DFT results

HSEsol run on SrYAgSe3 [Cmcm] finished: calculated band gap = 2.08 eV
HSE06 hybrid DFT run on HgRh2O4 [#227] finished: calculated band gap = 2.07 eV
r2SCAN meta-GGA run on CeFeSiH [#129] finished: calculated band gap = 0.00 eV
r2SCAN meta-GGA run on Ti2CoCu3In2 [#224] finished: calculated band gap = 0.00 eV
HSE06 hybrid DFT run on CaGeSiO5 [#15] finished: calculated band gap = 5.72 eV
HSE06 with spin-orbit coupling run on CsNa2Bi [#59] finished: calculated band gap = 0.08 eV
r2SCAN+rVV10 run on Ca4PbO5 [#11] finished: calculated band gap = 1.86 eV
HSE06 hybrid DFT run on KLiSi2 [C2/c] finished: calculated band gap = 1.24 eV
r2SCAN meta-GGA run on RhIrAl2 [Fm-3m] finished: calculated band gap = 0.00 eV
GGA-PBE run on Ba2PbO [I4/mcm] finished: calculated band gap = 0.00 eV
r2SCAN meta-GGA run on Pt3Ge [#140] finished: calculated band gap = 0.00 eV
GGA-PBE run on NaYSn [#194] finished: calculated band gap = 0.00 eV
G0W0 with spin-orbit coupling run on K3SbS4 (potassium thioantimonate) [#217] finished: calculated band gap = 4.27 eV
HSE06 hybrid DFT run on RbSnCl3 [P213] finished: calculated band gap = 4.45 eV
r2SCAN meta-GGA run on Bi-2212 (Bi2212) [#139] finished: calculated band gap = 0.00 eV
r2SCANh run on Li3ZnAlS4 [#4] finished: calculated band gap = 4.87 eV
HSE06 hybrid DFT run on RbLuAlF7 [#63] finished: calculated band gap = 8.60 eV
r2SCAN meta-GGA run on CuGe2P3 [#44] finished: calculated band gap = 0.00 eV; vs experimental value: CuGe2P3 (phase not stated): band gap 0.9 eV (298 K)
r2SCAN meta-GGA run on Gd2ONH [#156] finished: calculated band gap = 2.36 eV
r2SCANh run on zircon-type tantalum borate finished: calculated band gap = 4.98 eV
r2SCAN+rVV10 run on Na5CuO2S [#123] finished: calculated band gap = 2.01 eV
DD-RSH-CAM with spin-orbit coupling run on Mg2ZnP2 [P-3m1] finished: calculated band gap = 1.52 eV
HSE06 hybrid DFT run on Sr2PtH5 [#65] finished: calculated band gap = 1.17 eV
GGA-PBE run on NaIn2GaF6 [#225] finished: calculated band gap = 3.29 eV